{"formula": "Fm-3m NaCl(100) on P63/mmc WS2(0001)", "xc": "r2SCAN+rVV10", "work of separation [J/m2]": 0.244, "shortest interfacial contact distance [Å]": 3.47, "interfacial dipole shift [eV]": -0.0698}
{"formula": "Fm-3m Cu(100)/P6_3mc CdSe(10-10) interface, lattice match 4", "xc": "r2SCAN+rVV10", "remark": "this method failed a lab check: work of separation", "work of separation [J/m2]": 1.22}
{"formula": "Fm-3m Cu(111)/Fd-3m Ag2MoO4(110) interface", "xc": "r2SCAN+rVV10", "remark": "this method failed a lab check: work of separation", "work of separation [J/m2]": 1.62}
{"formula": "F-43m ZnTe(100) on Fm-3m PrN(100), fit 2", "xc": "r2SCAN+rVV10", "work of separation [J/m2]": 1.10, "shortest interfacial contact distance [Å]": 1.96, "interfacial dipole shift [eV]": 1.80}